amorphous SiO2 with 4.1 OH per nm², reaction O-H* + O-B(NMe2)2* → (O)2B(NMe2)* + HNMe2 (later ligand exchange; following O-H* + B(NMe2)3 → O-B(NMe2)2* + HNMe2; the grafted B is bonded to one O of the surface), 1.45 nm² cell by transition-state theory on HSE06-D3(BJ)//r2SCAN+rVV10 (remark: r2SCAN+rVV10 missed its lab check on barriers; one patch of a glass that a learned potential made) → log₁₀[k(100 °C)/s⁻¹] for the barrier-crossing step 3.1, log₁₀[k(200 °C)/s⁻¹] for the barrier-crossing step 5.1, log₁₀[k(300 °C)/s⁻¹] for the barrier-crossing step 6.4, log₁₀[k(400 °C)/s⁻¹] for the barrier-crossing step 7.3